{"formula": "lanthanum-doped Hf0.5Zr0.5O2, monoclinic P21/c polymorph, 12.5% cation-site substitution, 3.12% of O sites vacant as compensation", "case": "film constrained in plane to the (111) net of the polar phase, biaxially strained by +2%, own lowest-energy orientation, alloy modeled by one Hf14Zr14La4O62 SQS", "xc": "LDA", "remark": "not checked against measurements", "shortest pseudocubic lattice parameter [Å]": 5.007, "intermediate axis length of the pseudocubic unit cell [Å]": 5.132, "maximum pseudocubic lattice parameter [Å]": 5.321}
{"formula": "Mg-substituted ZnO in the layered hexagonal phase, kept flat, with Mg at 33.3% cation-site occupancy", "case": "zero pressure, one Zn32Mg16O48 SQS", "xc": "r2SCAN+rVV10", "remark": "not checked against measurements", "unit-cell edge length a [Å]": 3.441, "unit-cell dimension along the c axis [Å]": 4.330}
{"formula": "gas-phase dissociative ionization e⁻ + InBr3(thf) → InBr3 + THF⁺ + 2 e⁻", "case": "thf: tetrahydrofuran", "xc": "r2SCAN-D4//ωB97X-D3(BJ)", "remark": "not checked against measurements", "reaction threshold energy from thermochemistry at 0 K [eV]": 10.00}
{"formula": "the gas-phase dissociation GaHI2 → GaHI + I", "xc": "ωB97M-V//ωB97X-D3(BJ)", "remark": "not checked against measurements", "bond dissociation energy at 0 K [eV]": 2.94}
{"formula": "gaseous SiBr(OMe)3", "xc": "PBE0-D3(BJ)", "dipole moment [D]": 0.20, "HOMO level [eV]": -8.30, "calculated HOMO-LUMO separation [eV]": 8.09, "E_ZPVE [kJ/mol]": 342.8, "molar entropy under standard conditions of pressure, 298 K [J/(mol K)]": 454, "harmonic wavenumber of the strongest infrared band [1/cm]": 1157}
{"formula": "Cu_Ni substitutional defect at the Σ11 (113) symmetric [1-10]-tilt grain boundary in fluorite NiSi2", "case": "on the Ni site under the strongest compression, 1 solute/0.72 nm²", "xc": "r²SCAN", "remark": "not checked against measurements", "solute binding energy relative to a substitutional site in bulk NiSi2, negative if bound [eV]": -0.18}
{"formula": "gas-phase dissociative ionization e⁻ + RhMeCl → RhMe⁺ + Cl + 2 e⁻", "xc": "CCSD(T)//ωB97X-D3(BJ)", "remark": "not checked against measurements; spin-contaminated", "reaction threshold energy from thermochemistry at 0 K [eV]": 11.17}
{"formula": "diamond cubic Si", "case": "substitutional Fe (Fe_Si), q = -1, S = 1/2, n_def = 1 × 10²⁰ cm⁻³, no scattering by free electrons or holes", "xc": "PBEsol (partly with r2SCAN force constants) + T-matrix and Boltzmann transport", "remark": "the same calculation in r2SCAN missed its lab check on dopants that give free carriers; leaves out scattering by the defect's spin or reorientation; rough, as its electronic state depends on the k-points", "average phonon-defect scattering rate at 1 THz due to force-constant changes only [ns⁻¹]": 10, "average phonon-defect scattering rate at 1.5 THz due to force-constant changes only [ns⁻¹]": 410, "average phonon-defect scattering rate at 2 THz due to force-constant changes only [ns⁻¹]": 240, "average phonon-defect scattering rate at 3 THz due to force-constant changes only [ns⁻¹]": 67, "average phonon-defect scattering rate at 4 THz due to force-constant changes only [ns⁻¹]": 94, "average phonon-defect scattering rate at 6 THz due to force-constant changes only [ns⁻¹]": 91}